Q: What does hybrid DFT (HSE06) give for the (Si_Hf–v_O) defect complex in hafnium(IV) oxide (HfO2) (Pca2_1, #29) (charge +1, spin 1/2, on the O site with 4 Hf at a mean 2.18 Å, about C1 symmetry, nucleus: Hf with 6 O at 2.03 to 2.23 Å, 3.48 Å from the atom with the most spin) (remark: hardly checked against measurements for such a metal; the electron may be partly the host's own; the orbital term is left out, and may be large; the isotropic part lacks core polarization)?
A: The smallest-magnitude principal value of the ¹⁷⁷Hf hyperfine tensor is 90.3 MHz, the ¹⁷⁷Hf A-tensor eigenvalue of intermediate magnitude is 96.3 MHz and the ¹⁷⁷Hf principal hyperfine coupling constant (largest in magnitude) is 127 MHz.